Computed values

Task: estimate the r2SCAN+rVV10 result for HgMoTe₂ in P-6m2.
Answer: net magnetic moment 0.00 μB/atom